Calculated properties

MoVTiN3 (P3m1, #156) | DFT-LDA | DOS near EF (about ±0.2 eV) 0.506 states/eV per atom
SnAuInLi (F-43m, #216) | r²SCAN+SOC | DOS near EF (about ±0.2 eV) 0.420 states/eV per atom
HfN (P6_3/mmc, #194) | WC | DOS near EF (about ±0.2 eV) 0.261 states/eV per atom
ZnPbSi (P63/mmc) | LAK (remark: doubtful) | DOS near EF (about ±0.2 eV) 0.465 states/eV per atom
Mo3Nb (Cmmm, #65) | WC | DOS near EF (about ±0.2 eV) 0.509 states/eV per atom | Fermi velocity averaged over the Fermi surface 7.201 10⁵ m/s
NbVN2 (P3m1, #156) | DFT (PBEsol) | DOS near EF (about ±0.2 eV) 0.524 states/eV per atom | Fermi velocity averaged over the Fermi surface 2.739 10⁵ m/s
GeZrCSn (R3m, #160) | rVV10 | DOS near EF (about ±0.2 eV) 0.390 states/eV per atom | Fermi velocity averaged over the Fermi surface 6.698 10⁵ m/s
SnMn2CdO6 (R3, #146), constrained to the CoMn2SnO6 lattice | DFT (PBE) | DOS near EF (about ±0.2 eV) 0.355 states/eV per atom | spin polarisation near the Fermi level 98.10 % | max. atomic spin moment ms 3.830 μB
BiTl (Pm-3m, #221), external pressure of 1.5 GPa | DFT (PBEsol) | DOS near EF (about ±0.2 eV) 0.544 states/eV per atom | Fermi velocity averaged over the Fermi surface 11.77 10⁵ m/s
Cu2Pt (P-3m1, #164) | SCAN | DOS near EF (about ±0.2 eV) 0.349 states/eV per atom | Fermi velocity averaged over the Fermi surface 8.516 10⁵ m/s
ordered Sn0.3Si0.7 (R3m, #160) | TPSS | DOS near EF (about ±0.2 eV) 0.051 states/eV per atom
Zr4MoN5 (Immm, #71) | DFT (r2SCAN) | DOS near EF (about ±0.2 eV) 0.413 states/eV per atom
PtIrTi2Si4 (Pm, #6), -1.5% (100) biaxial strain | DFT-LDA | DOS near EF (about ±0.2 eV) 0.399 states/eV per atom | strain energy 6.385 meV/atom | average in-plane stress (tensile positive) -4.975 GPa
CuLi4AsF3 (P6/mmm, #191), +0.75% uniaxial deformation along [0001] | DFT (PBEsol) | DOS near EF (about ±0.2 eV) 0.447 states/eV per atom | strain energy 0.176 meV/atom
ZrTaCN (P3m1), -0.5% biaxial strain in the (0001) plane | DFT (PBE) | DOS near EF (about ±0.2 eV) 0.223 states/eV per atom | Fermi velocity averaged over the Fermi surface 5.335 10⁵ m/s | strain energy 1.240 meV/atom | average in-plane stress (tensile positive) -3.093 GPa
Ga3B2P3Sb2 (R3m, #160), external pressure of 8 GPa | DFT (PBE) (remark: doubtful: the k-mesh, or the interpolation on it, may be too coarse) | DOS near EF (about ±0.2 eV) 0.121 states/eV per atom
SnMn2Cr (Fm-3m, #225), constrained to the WMn2Sn lattice | DFT-LDA (remark: doubtful) | DOS near EF (about ±0.2 eV) 1.295 states/eV per atom | Fermi velocity averaged over the Fermi surface 1.554 10⁵ m/s | max. atomic spin moment ms 1.957 μB
Cu3PSb (P-6m2, #187), external pressure of 5 GPa | DFT (r2SCAN) (remark: doubtful: the k-mesh, or the interpolation on it, may be too coarse) | DOS near EF (about ±0.2 eV) 0.602 states/eV per atom
Sn4C3Ge (R3m), +2.4% biaxial strain in the (0001) plane | r²SCAN+rVV10 | DOS near EF (about ±0.2 eV) 0.093 states/eV per atom | average in-plane stress (tensile positive) 4.737 GPa
Ge3C (P-6m2) | DFT-LDA (remark: doubtful) | DOS near EF (about ±0.2 eV) 0.129 states/eV per atom
Ti4HfC2N3 (R3m, #160), +1% (0001) biaxial strain | DFT (PBEsol) | DOS near EF (about ±0.2 eV) 0.289 states/eV per atom | strain energy 3.555 meV/atom | average in-plane stress (tensile positive) 5.745 GPa
LiZr (Pm-3m, #221) | SCAN | DOS near EF (about ±0.2 eV) 0.977 states/eV per atom | Fermi velocity averaged over the Fermi surface 3.370 10⁵ m/s
cubic CaRuO3 (Pm-3m), on the lattice of SrRuO3 | DFT (PBE) | DOS near EF (about ±0.2 eV) 0.405 states/eV per atom | spin polarisation near the Fermi level -11.50 %
CdO (Fm-3m) | WC | DOS near EF (about ±0.2 eV) 0.046 states/eV per atom